[rev-vdW-DF2] CdI2-type HfTe2: crystallographic density Dx = 8.03 g/cm³, energy relative to competing phases = -92 meV atom⁻¹, N(EF) = 0.29 per eV per atom
[PBEsol] Ag4CdSr (P-6m2): crystallographic density Dx = 8.13 g/cm³, energy relative to competing phases = 6 meV atom⁻¹, N(EF) = 0.42 per eV per atom